First-principles data

r2SCAN gives an O atom (bonded to 1 In, 1 Ga and 2 Zn at 1.91 to 2.25 Å) in InGaZnO4 with an amorphous structure (defect-free, quenched sample 4) (remark: such values missed their lab check; a learned potential made the glass) a ¹⁷O quadrupolar coupling constant C_Q of 3.36 MHz and an electric field gradient asymmetry parameter of 0.67.